First-principles data

* amorphous HfO2 with 6.7×10¹⁴ OH/cm², reaction O-H* + HfCpCl3 → O-Hf(C5H5)Cl2* + HCl (HfCpCl3 = trichloro(cyclopentadienyl)hafnium) at a full inhibitor layer of acetylacetone (enol) (bound by Hacac + OH* → C5H7O2* + H2O; 3.3 per nm²), 1.19 nm² periodic slab model: rev-vdW-DF2//r²SCAN+rVV10 (remark: not checked against measurements; a surface atom is drawn up, over an unknown barrier; one patch of a glass that a learned potential made) reaction energy including product desorption, relative to the separated reactants 1.50 eV